Computed values

HSE06+SOC predicts that the GaAs0.0625Sb0.9375/In0.625Ga0.375As heterojunction grown on InP(001) has a CBO (In0.625Ga0.375As − GaAs0.0625Sb0.9375) of -0.902 eV, a VBO (GaAs0.0625Sb0.9375 − In0.625Ga0.375As) of 0.750 eV, a computed bandgap of GaAs0.0625Sb0.9375 of 0.688 eV and a computed bandgap of In0.625Ga0.375As of 0.536 eV.

HSE06+SOC predicts that the Si0.71875Ge0.28125/Si0.75Ge0.25 heterojunction grown on Si(001) has a CBO (Si0.75Ge0.25 − Si0.71875Ge0.28125) of -0.0108 eV, a VBO (Si0.71875Ge0.28125 − Si0.75Ge0.25) of 0.0316 eV, a computed bandgap of Si0.71875Ge0.28125 of 0.915 eV and a computed bandgap of Si0.75Ge0.25 of 0.935 eV.

HSE06+SOC gives the AlAs0.875Sb0.125/InAs heterojunction grown on InP(001) a CBO (InAs − AlAs0.875Sb0.125) of -0.839 eV, a VBO (AlAs0.875Sb0.125 − InAs) of -0.379 eV, a computed bandgap of AlAs0.875Sb0.125 of 1.54 eV and a computed bandgap of InAs of 0.319 eV.

HSE06+SOC gives Ge/Si0.09375Ge0.875Sn0.03125 on Ge(001) a CBO (Si0.09375Ge0.875Sn0.03125 − Ge) of -0.00920 eV, a VBO (Ge − Si0.09375Ge0.875Sn0.03125) of 0.0253 eV, a computed bandgap of Ge of 0.716 eV and a computed bandgap of Si0.09375Ge0.875Sn0.03125 of 0.732 eV.